{"compound": "In1 S3 Sc1", "space_group": "No. 36", "system": "2D slab, 2 layers thick", "method": "r²SCAN+D3(BJ)", "remark": "doubtful", "mean electron effective mass [m_e]": 0.78}